Computed values

the Al2GaCo3 (110) surface (No. 123) (d_slab = 4.0 Å) was studied in DFT-HSE06, where its near-Fermi-level density of states (DOS, window half-width ≈ 0.2 eV) equals 0.236 states/eV per atom, its electron spin polarization in an energy window around EF equals 19.89 % and its max. atomic spin moment ms equals 1.708 μ_B. A substitutional vanadium impurity at the Ta site in CrB-type TaB (1 out of 14) was studied in BEEF-vdW (remark: doubtful: it includes the strain energy of another functional's geometry), where its substitutional energy equals 0.26 eV.